Simulation summary

We ran DFT-PBEsol on triclinic ordered Hf0.25Zr0.75O2 (space group P1) and found that its average volume per atom is 11.6 Å3/atom.

When the (10-10) surface of WC (space group P63/mmc) (5.1 Å film) is calculated with DFT-PBE, the average nearest-neighbor distance ⟨d_NN⟩ is 2.122 Å, the slab thickness between the outermost nuclei is 3.806 Å and the shortest interatomic distance is 2.113 Å.